Simulation summary

CdAsP [I212121, no. 24], (010) facet / r²SCAN / E_surf 0.60 J/m^2
AlGe3O8 [Cmmm] / r2SCAN+rVV10, from the Fermi surface / directionally averaged Drude plasma energy 1.81 eV
La2MgC4 [P4/mbm, no. 127] / HSE / calculated band-gap energy 0.00 eV
Mg4ScO5 [R-3m, no. 166] / r²SCAN / calculated band-gap energy 0.00 eV
La2NiBi6 [P-4m2, no. 115] / r²SCAN / cell volume per atom 30.5 Å^3/atom
Ba11AlAs9 [Iba2, no. 45] / HSE / calculated band-gap energy 1.56 eV
Ta4N5 [I4/m, no. 87] / r2SCAN+rVV10, for the best-conducting or the mean polarisation / ħω at interband Im ε = 1 (best-conducting or mean polarization) 0.82 eV / lowest plasmon energy ħω_p (highest-conductivity or averaged polarization) 3.04 eV
BaGeO(TeO3)2 [Ama2, no. 40] / r2SCAN+rVV10 / ρ 6.11 g cm⁻³ / E_hull (compound itself excluded from the hull) 60 meV per atom / E_coh 4.60 eV per atom
alpha-alane (AlH3) / an optimally tuned hybrid (PBE-based) / calculated Eg^dir − Eg (optimally tuned hybrid) 0.15 eV / tuned SR EXX fraction 42.4 % / spatial spread of the Wannier orbital on which the hybrid functional is tuned 1.16 Å²
GeSiB5 [Cm] / r2SCAN+rVV10 / bulk modulus B0 163 GPa
BaSr2Ti2GeO9 [P4/mmm] / r2SCAN+rVV10 / E_f -3.19 eV per atom
Sc3HfN4 [I4/mmm, no. 139] / r²SCAN / cell volume per atom 11.4 Å^3/atom
PtGeS [P213] / HSE06 with spin-orbit coupling where it matters, at 300 K / conduction-band DOS effective mass from HSE06 4.66 mₑ
SrNi2P2 [I4/mmm, no. 139] / r²SCAN / logarithmic moment ω_log of the Eliashberg spectral function at the r2SCAN level 16.2 meV / intrinsic London penetration depth calculated with r²SCAN 51 nm / clean-limit coherence length (r2SCAN) 162 nm / r2SCAN superconducting gap anisotropy on the Fermi surface 55 % / twice the first moment of the Eliashberg function α²F(ω) in r2SCAN 276 meV²
Ti2B2C [P63/mmc, no. 194] / GGA-PBEsol / bulk modulus B0 262 GPa
Nd3ON2 [Immm], (150) surface / r²SCAN / E_surf 1.17 J/m^2
Na3Li29Cu10Al22 [I-43m] / r²SCAN / polarization contrast in reflectance at 633 nm 0 points / a* minus b* in the CIE L*a*b* colour space 48
TlGeTaO5 [Pna21] / r²SCAN / ρ 7.10 g cm⁻³ / E_hull (compound itself excluded from the hull) -15 meV per atom / E_coh 5.76 eV per atom
MgGa2Te4 [R-3m] / HSE06+D3 / calculated min. direct gap 0.80 eV / ρ 5.50 g cm⁻³ / E_hull (compound itself excluded from the hull) 24 meV per atom
Tb4ZrAl15 [R-3m, no. 166] / r²SCAN / ρ 5.01 g cm⁻³ / E_hull (compound itself excluded from the hull) 33 meV per atom / electronic DOS g(EF) 0.26 per eV per atom
rock-salt TbAs / r²SCAN / r2SCAN electron-phonon resistivity at 300 K in the lowest-resistivity direction 31.97 μΩ·cm / resistivity anisotropy ρ_max/ρ_min (r2SCAN) 1.00 / ρph(77 K) from Ziman's formula with r2SCAN 4.42 μΩ·cm / r2SCAN phonon-limited TCR at 300 K 0.366 % per K / Drude mean free time of electrons at 300 K from the r2SCAN functional 37.8 fs / unscreened plasma frequency ωp from the r²SCAN functional 2.01 eV
Na4Ag3Al10Si4 [I4/mmm] / r²SCAN / E_f -0.08 eV per atom
NiWO4 [P2/c] / HSE06, on the structure from r2SCAN+U / high-frequency dielectric constant 4.94
ZnPt4S5 [I-4m2, no. 119] / r²SCAN / E_f -0.59 eV per atom
NaMgScTeSe2 [R-3m, no. 166], (10-17) facet / r²SCAN (remark: may be polar) / E_surf 0.50 J/m^2
Ba4HfAs4 [P-43n, no. 218], (110) facet / r2SCAN+rVV10 (remark: perhaps lowered by a distortion) / E_surf 1.02 J/m^2
BaRe4B4 [P42/n, no. 86] / r²SCAN / shear modulus of elasticity 113 GPa / E-modulus 292 GPa
AgRh2Ir3Sb4Te2Se6 [P3, no. 143] / Meep, on r2SCAN+rVV10 / polarization contrast ratio of the wire grid at a wavelength of 365 nm 41.0 dB / wire-grid pass-axis transmission (365 nm) 62 %
Pr3Th4N7 [R3, no. 146] / r²SCAN (remark: 4f levels left out) / calculated band-gap energy 0.00 eV
ReIr2 [P63/mmc, no. 194] / r2SCAN+rVV10 / cell volume per atom 14.3 Å^3/atom
CuAl3SiAs4Se [P1, no. 1], temperature: 300 / HSE / κL along the highest-κL direction (BTE, HSE06, 300 K) 12.48 W/(m·K) / average isotopically pure lattice thermal conductivity at 300 K (BTE, HSE06) 11.93 W/(m·K) / Γ_4ph/Γ_total of heat-carrying modes (300 K, BTE, HSE06) 9.0 % / phonon mean free path at which the normalized cumulative κL reaches 0.5 (BTE with HSE06, T = 300 K) 244.0 nm / lattice contribution to the a-axis thermal conductivity at 300 K (HSE06 + BTE) 11.99 W/(m·K) / BTE-calculated LTC along the b axis at 300 K using HSE06 11.78 W/(m·K)
NiGeO3 [Pbca, no. 61], (210) facet / r2SCAN+U / E_surf 1.01 J/m^2